Computed values

| formula | space group | case | theory | remark | E_form [eV per atom] |
|---|---|---|---|---|---|
| Y3Sc3AsTe5 | No. 8 | - | r²SCAN+rVV10 | - | -1.52 |
| Sc6GeTe4S | No. 12 | - | optB88-vdW | doubtful: it includes the strain energy of another functional's geometry | -1.30 |
| W8Zn | I4/mmm | - | DFT-PBEsol | - | 0.15 |
| LaCu2BiO2Te2 | Cm | - | DFT-r2SCAN | - | -1.37 |
| Ti2Ag3 | No. 63 | - | DFT-PBEsol | - | 0.02 |
| Zr3V2C3N2 | No. 139 | - | DFT-HSE06 | - | -1.05 |
| Al4SeS3 | No. 8 | - | PET-MAD-S 1.6+D3(BJ) (machine-learned potential) | - | -1.00 |
| Cs2MnF2Br4 | I4/mmm | - | WC | - | -1.76 |
| Hg2SnGeAs3P | No. 1 | - | DFT-PBEsol | - | 0.02 |
| VS2 | No. 160 | - | rev-vdW-DF2 | - | -1.04 |
| HfZr2NbS8 | No. 139 | - | MACE-MPA-0 (machine-learned potential) | - | -1.12 |
| CuAg4Zn4 | No. 139 | - | DFT-HSE06 | - | -0.05 |
| LiBa2AuAs2 | No. 187 | - | DFT-HSE06 | doubtful: it includes the strain energy of another functional's geometry | -1.09 |
| CO2 | No. 136 | initial structure: P42/mnm | RPA@r²SCAN | - | -1.38 |
| Na2Hg2GeSn | No. 187 | - | DFT-PBEsol | - | -0.13 |
| NaAu3ZrTe4 | No. 111 | - | r²SCAN+SOC | - | -0.42 |